{"formula": "Sn4ZnS2Se3", "sg": "Imm2", "case": "at the lattice parameters of Cd4ZnS2Se3", "xc": "PET-OMat-S (machine-learned potential)", "lowest optical phonon frequency at Γ (imaginary shown as negative) [1/cm]": 20.06}
{"formula": "In3GaAlSb5", "sg": "R3m", "case": "[0001], [1-100] shear strain component = +4.5%", "xc": "PBEsol", "lowest optical phonon frequency at Γ (imaginary shown as negative) [1/cm]": 25.55}